Computed values

crystal	theory	remark	theoretical optical band gap E$_g$ from the Tauc plot [eV]	refractive index at 633 nm
melt-quenched amorphous Si$_{0.64}$Al$_{0.36}$O$_{1.82}$	r2SCAN with HSE06's shift	a learned potential made the glass	6.50	1.515